First-principles data

| compound | symmetry | case | functional | result |
|---|---|---|---|---|
| Ba₂CaAg₂S₄(010) | C2/m | 4.0 Å thin film | HSE12 | ionization energy 4.64 eV |
| Y₂RuCo(110) | Fm3̄m | 9.4 Å thin film | PBEsol+DMFT | largest lasting moment of a d shell in the paramagnet 0.925 μB; largest instantaneous moment of a d shell 1.578 μB; mass enhancement of the quasiparticles 1.848 |